{"compound": "glassy Te-Ge-Si-Se (19 at.% Ge, 8 at.% Si and 7 at.% Se, balance Te)", "method": "r²SCAN with HSE06's shift", "remark": "a learned potential made the glass", "RI at 1550 nm": 3.956}